{"formula": "Al3Pd2Nb", "sg": "P4/mmm", "xc": "r²SCAN", "average partial charge on niobium by Bader partitioning [e]": 0.05, "average partial charge on palladium by Bader partitioning [e]": -1.87, "average partial charge on aluminum by Bader partitioning [e]": 1.23}
{"formula": "Cr3Li3GeO8", "sg": "R-3m", "xc": "r2SCAN+U", "average partial charge on lithium by Bader partitioning [e]": 0.91, "average partial charge on chromium by Bader partitioning [e]": 1.83, "average partial charge on germanium by Bader partitioning [e]": 2.47, "average partial charge on oxygen by Bader partitioning [e]": -1.34}
{"formula": "Ni4Nb9Si", "sg": "I4/mcm", "xc": "r²SCAN", "average partial charge on niobium by Bader partitioning [e]": 0.54, "average partial charge on nickel by Bader partitioning [e]": -0.93, "average partial charge on silicon by Bader partitioning [e]": -1.13}
{"formula": "MgSiB2O6", "sg": "R-3", "xc": "r²SCAN", "average partial charge on magnesium by Bader partitioning [e]": 1.78, "average partial charge on silicon by Bader partitioning [e]": 3.35, "average partial charge on boron by Bader partitioning [e]": 2.43, "average partial charge on oxygen by Bader partitioning [e]": -1.67}
{"formula": "NiMnIn2O6", "sg": "P21/c", "xc": "r2SCAN+U", "average partial charge on nickel by Bader partitioning [e]": 1.35, "average partial charge on manganese by Bader partitioning [e]": 2.00, "average partial charge on indium by Bader partitioning [e]": 1.98, "average partial charge on oxygen by Bader partitioning [e]": -1.22}
{"formula": "maricite-type VMgAgO4", "xc": "r²SCAN", "average partial charge on silver by Bader partitioning [e]": 0.69, "average partial charge on magnesium by Bader partitioning [e]": 1.78, "average partial charge on vanadium by Bader partitioning [e]": 2.25, "average partial charge on oxygen by Bader partitioning [e]": -1.18}
{"formula": "C16H19BrO3", "sg": "P-1", "xc": "r2SCAN+rVV10", "average partial charge on carbon by Bader partitioning [e]": 0.19, "average partial charge on hydrogen by Bader partitioning [e]": 0.03, "average partial charge on oxygen by Bader partitioning [e]": -1.17, "average partial charge on bromine by Bader partitioning [e]": -0.08}
{"formula": "PtNiP", "sg": "P21/m", "xc": "r²SCAN", "average partial charge on nickel by Bader partitioning [e]": 0.27, "average partial charge on platinum by Bader partitioning [e]": -0.26, "average partial charge on phosphorus by Bader partitioning [e]": -0.01}
{"formula": "Ta4TiBa3O15", "sg": "Pc", "xc": "r²SCAN", "average partial charge on barium by Bader partitioning [e]": 1.63, "average partial charge on titanium by Bader partitioning [e]": 2.33, "average partial charge on tantalum by Bader partitioning [e]": 3.05, "average partial charge on oxygen by Bader partitioning [e]": -1.29}
{"formula": "Pt2CoS4", "sg": "Imma", "xc": "r²SCAN", "average partial charge on cobalt by Bader partitioning [e]": 0.77, "average partial charge on platinum by Bader partitioning [e]": 0.33, "average partial charge on sulfur by Bader partitioning [e]": -0.36}
{"formula": "NiCuZn5", "sg": "P4/mmm", "xc": "r²SCAN", "average partial charge on nickel by Bader partitioning [e]": -0.44, "average partial charge on copper by Bader partitioning [e]": -0.29, "average partial charge on zinc by Bader partitioning [e]": 0.15}
{"formula": "Li2MgHgF8", "sg": "Cmmm", "xc": "r²SCAN", "average partial charge on lithium by Bader partitioning [e]": 0.92, "average partial charge on magnesium by Bader partitioning [e]": 1.79, "average partial charge on mercury by Bader partitioning [e]": 1.79, "average partial charge on fluorine by Bader partitioning [e]": -0.68}
{"formula": "MnBiBa2O6", "sg": "Fm-3m", "xc": "r2SCAN+U", "average partial charge on barium by Bader partitioning [e]": 1.59, "average partial charge on bismuth by Bader partitioning [e]": 2.38, "average partial charge on manganese by Bader partitioning [e]": 1.92, "average partial charge on oxygen by Bader partitioning [e]": -1.25}
{"formula": "Sn2Ni4YLa", "sg": "P-6m2", "xc": "r²SCAN", "average partial charge on lanthanum by Bader partitioning [e]": 1.44, "average partial charge on yttrium by Bader partitioning [e]": 1.69, "average partial charge on nickel by Bader partitioning [e]": -0.68, "average partial charge on tin by Bader partitioning [e]": -0.22}
{"formula": "Sb2Br9", "sg": "P-3m1", "xc": "r2SCAN+rVV10", "average partial charge on antimony by Bader partitioning [e]": 1.68, "average partial charge on bromine by Bader partitioning [e]": -0.37}
{"formula": "YbPS4", "sg": "I41/acd", "xc": "r²SCAN", "average partial charge on ytterbium by Bader partitioning [e]": 1.87, "average partial charge on phosphorus by Bader partitioning [e]": 1.71, "average partial charge on sulfur by Bader partitioning [e]": -0.90}